Calculated properties

crystal; space group; system; theory; remark; surface energy γ [J m⁻²]
(01-12)-oriented Ti3Te2O12 surface; R-3; -; DFT (r2SCAN); perhaps lowered by a distortion; 0.95
(10-12)-oriented ZrTiN2 surface; P63/mmc; -; DFT (r2SCAN); -; 1.87
(101)-oriented Ag2HgGeSe4 surface; I-4; -; r2SCAN+rVV10; -; 0.37
(10-11)-oriented Zr2WRe3 surface; R-3; -; DFT (r2SCAN); -; 3.13
(40-1)-oriented Ga3Al5O12 surface; Cm; -; DFT (r2SCAN); -; 1.16
(0001)-oriented Th6Zn3Ga2Al2Si7 surface; P3m1; -; DFT (r2SCAN); -; 0.56
Ba16TiOsW6O40; P1; (001) surface; DFT (r2SCAN); may be polar; 0.58
(110)-oriented Hf8N surface; Pnnm; -; DFT (r2SCAN); -; 2.30